First-principles data

When the neutral point defect V_{In} (site 2 of 5) in In5NP4 (Cm) (vs. pure elements, 30 atoms/cell) is calculated with optPBE-vdW (remark: doubtful: it includes the strain energy of another functional's geometry), the E_form is 3.27 eV.